Task: estimate the r²SCAN result for WMoN4 (P-6m2).
Answer: E_form -0.36 eV per atom

Q: What does r²SCAN give for monoclinic Cs1 Na1 O4 P1 Rb1 (P21/m, monoclinic)?
A: The E_form is -2.38 eV per atom.

Task: estimate the r²SCAN result for antiperovskite Sc3PbB.
Answer: E_form -0.63 eV per atom

Task: estimate the PBEsol result for Ca2MgTl3 (P4/mmm).
Answer: E_form -0.37 eV per atom

Task: estimate the r²SCAN+rVV10 result for tetragonal As2 Mg3 (I-42d, tetragonal).
Answer: E_form -0.75 eV per atom
Experiment gives As2 Mg3 (phase not stated) a formation enthalpy of -440 kJ/mol (298 K, Knudsen effusion mass spectrometry).

Task: estimate the r²SCAN result for KPt2P2 (I4/mmm).
Answer: E_form -0.54 eV per atom

Q: What does r²SCAN give for orthorhombic Cd1 Cs1 Se3 Y1 (Cmcm, orthorhombic)?
A: The E_form is -1.61 eV per atom.

Task: estimate the r²SCAN+rVV10 result for hexagonal Cl6 Pr1 Sc1 (P-6, hexagonal).
Answer: E_form -2.51 eV per atom